According to ωB97M-V//ωB97X-D3(BJ), removal of one neutral oxygen atom from gaseous RuO2F⁻ to leave RuOF⁻ (remark: not checked against measurements; unsure, as CCSD(T) disagrees; a ground state's spin is unsure) has a dissociation energy at 0 K of 5.56 eV.

At the r²SCAN+rVV10//rev-vdW-DF2 level, the reaction TaH3(cyclo[CCHCHCHCH])(Cp)* → TaH3(Cp)* + cyclo[CCHCHCHCH]* on Si-terminated TaSi2(10-12) (remark: this method puts whole depositions too far uphill; the surface itself rearranges) shows a ΔE_rxn (species adsorbed separately) of -0.79 eV.

According to r²SCAN, an O atom (bonded to 1 In and 3 Zn; 3.97 Å from the defect) at interstitial H (charge +1; as a hydroxyl; nearest metals Ga at 2.3 Å, Zn at 2.4 Å, Zn at 2.6 Å, In at 2.8 Å and In at 2.8 Å) in am-InGaZnO4 (remark: not checked against measurements; a learned potential made the glass; includes a lasting rearrangement of the glass; without the cell's charged background, about 0.2 eV higher per unit of positive charge; with the core hole its sign may differ) has an initial-state O 1s core-level shift (CLS) from the mean O binding energy in the defect-free film of -0.36 eV and an initial-state O 1s core-level shift (CLS) from the same atom's binding energy in the pristine structure of -0.11 eV.

According to PBE0-D3(BJ)//ωB97X-D3(BJ), gaseous Nb(NMe2) (name: (dimethylamido)niobium) (remark: the triplet is spin-contaminated, so the true gap may differ much) has a quintet-to-triplet electronic energy change of 0.59 eV.

According to PBEsol ΔSCF on r²SCAN+rVV10 geometries, a surface O atom (bonded to Si, and to Si of the adsorbate; 0.4 Å below the adsorbate-free surface's top heavy atom) beside the adsorbed product of the step O-H* + SiH2(NHtBu)2 → O-SiH2(NHtBu)* + tBuNH2 on amorphous SiO2 with 4.1 OH groups/nm² (coverage 0.69 per nm²) (remark: its lab check passed, but had no case like this; one small patch, and a learned potential made the glass; the surface is metastable, as it has a lower form; the product may have lower forms) has an O 1s BE (vs. E_vac of the adsorbate-free surface, one-point calibration to experiment) of 538.03 eV and a ΔEB(O 1s) relative to the substrate line of -0.13 eV.

According to rev-vdW-DF2, the band of the antisymmetric Hf-O stretch of O bonded to two Hf (mixed with the antisymmetric Hf-O stretch of O bonded to three Hf; one mode per cell) at the reacting site after the step (O)2HfCl2* + H2O → (O)2HfCl(OH)* + HCl (earlier: HfCl4 binds at O-H and loses Cl as HCl, then the grafted group loses Cl as HCl to another O-H) on hydroxylated m-HfO2(-111) with 2.3 terminal and 2.3 bridging OH groups per nm² (1.3 nm² cell) (remark: not checked against measurements; the product may have lower forms) has an IR intensity per cell from the dynamic dipole normal to the surface of 0.2 km/mol.

At the ωB97X-D3(BJ) level, gaseous AsHBr2⁻ (doublet, anion of: dibromoarsine) shows a d(As–H) of 1.513 angstrom, a r(As-Br) (center to ligand) of 2.618 angstrom, a Br–As–Br valence angle of 170 degrees and a Br-As-H bond angle of 85 degrees.

At the LAK on r²SCAN geometries level, a Ga atom (bonded to 4 O; 3.15 Å from the defect) at interstitial H (charge -1; as H on metal; nearest metals Ga at 1.6 Å, Ga at 2.9 Å, Ga at 3.1 Å, In at 3.2 Å and In at 3.2 Å) in In-Ga-Zn oxide (amorphous, 1:4:1 metal atomic ratio) (remark: such values missed their lab check; a learned potential made the glass; usually not the lowest form at this charge; includes a lasting rearrangement of the glass) shows a ⁷¹Ga NMR quadrupolar coupling parameter C_Q of 10.9 MHz.